First-principles data

Compound & Symmetry & Theory & Calculated minimum direct band gap [eV] \\
\hline
SrAg2C2O6 & P-3, #147 & r2SCAN+rVV10 & 3.321 \\